formula  symmetry  functional  remark  total magnetic moment per atom [μ_B/atom]
NaCl-type HgPo  -  r2SCAN+rVV10  -  0.00
K3In2Te4  P-1  r²SCAN  -  0.00
BaCuS3  P21/c  r2SCANh  -  0.00
Cr3MnGa2  P4mm  r²SCAN  -  0.09
Sb2Se  P-3m1  r2SCAN+D4  -  0.00
YNbO2(TeO3)2  Cmce  r²SCAN  -  0.00
Pb15HfZr16O48  Cm  r²SCAN  -  0.01
AlMoO4  Cmmm  r2SCAN+U  -  0.00
La3Zn4Si4  Immm  r2SCAN+rVV10  -  0.00
Ca8Mo15O32Se  P1  r2SCAN+U  -  0.04
Cs3(O2)2  Fdd2  r2SCAN+rVV10  the magnetic order is undecided  0.14
CaCu9Si2  I41/amd  r²SCAN  -  0.00